First-principles data

[LDA] anatase-type TiO2, C2/m film, (101) orientation, biaxial strain of -3%, with a, b, c as in ideal anatase (remark: not checked against measurements): unit-cell dimension a = 3.801 Å, lattice constant b = 3.630 Å, cell length c = 9.377 Å, unit-cell volume per formula unit (V/Z) = 32.27 Å3, largest departure of a unit-cell angle from 90° = 4.0 deg